HSE06 run on interstitial H in amorphous In-Ta oxide (In:Ta = 5:1), mean over sites (remark: a learned potential made the glass; not checked against measurements; some of its traps are shallow in r2SCAN, and may ionise in a larger cell) finished: energy as a hydroxyl beside two trapped electrons less that as a hydride (charge -1) = -0.63 eV